First-principles data

ZrCuInAl (Pmmm) was studied in r2SCAN, where its density of electronic states g(E) within roughly 0.2 eV on either side of the Fermi level equals 0.332 states/eV per atom, its average Fermi velocity equals 6.175 10⁵ m/s, its direction-averaged Drude plasma frequency equals 4.716 eV and its ⟨ρλ⟩ (orientational average) equals 16.23 10⁻¹⁶ Ω m². TiTa<sub>4</sub>Mo (C2/m) (uniaxial strain ε = +0.75% along [100]) was studied in r2SCAN (remark: without LO-TO splitting), where its highest phonon wavenumber at q = 0 (without LO–TO splitting) equals 242 cm-1. Within BEEF-vdW, ordered TiCd<sub>0.75</sub>Hg<sub>0.25</sub> (I4/mmm) is found to have an atomic volume of 19.4 Å³/atom. MnInSn (I4mm) was studied in PBEsol, where its density of electronic states g(E) within roughly 0.2 eV on either side of the Fermi level equals 0.664 states/eV per atom, its average Fermi velocity equals 5.080 10⁵ m/s, its spin polarisation near the Fermi level equals -26.83 % and its maximum local spin moment equals 3.457 μ_B. Within LDA, SnSe<sub>2</sub> (tin diselenide) (R-3m) is found to have a frequency of the lowest Γ-point optical mode (negative values denote imaginary frequencies) of 106.7 cm-1. Within HSE06, Be<sub>3</sub>ZnSeTe<sub>3</sub> (Pm) is found to have an a-axis lattice constant of 6.925 angstrom, a lattice parameter b of 3.985 angstrom, a c-axis length of 6.942 angstrom, a D<sub>calc</sub> of 5.096 g/cm^3, a mean nearest-neighbour (NN) spacing of 2.377 angstrom and a β (conventional cell) of 109.5 °. Within PBEsol, ordered AlP<sub>0.5</sub>As<sub>0.25</sub>Sb<sub>0.25</sub> (P-4m2) is found to have a C33 of 106.9 GPa, a C44 of 48.94 GPa, a Hill-averaged Poisson ratio of 0.275, a Vickers hardness (empirical model) of 5.842 GPa, a longitudinal sound velocity v<sub>l</sub> (polycrystalline) of 6.141 km s⁻¹ and a speed of sound (shear waves, polycrystal) of 3.420 km s⁻¹. Within HSE06+D3(BJ), TaMoS3Te (P3m1) (+2% biaxial strain in the (0001) plane) is found to have a net magnetic moment μ of 0.14 Bohr magnetons per atom. In2GaAl3Sb6 (C222) was studied in HSE06, where its calculated bandgap equals 1.19 eV. HfPdAgSn (F-43m) (lattice fixed to that of HfPdAgAl) was studied in MS-PBEl, where its calculated bandgap equals 0.00 eV. TiIrSi (Pnma) was studied in PBEsol, where its Debye characteristic temperature from elastic data equals 446.8 K. Within r2SCAN, ZrNb<sub>3</sub>C<sub>3</sub> (R3m) is found to have an atomic volume of 13.0 Å³/atom.